Simulation summary

defect complex of Ti_Ga and H near the interface of amorphous Al2O3 on amorphous InGa3Zn2O8, 2.2 Å from interface 1 on the amorphous InGa3Zn2O8 side
functional: HSE06
remark: one site in one model
total spin moment in charge state +2: 0.00 Bohr magnetons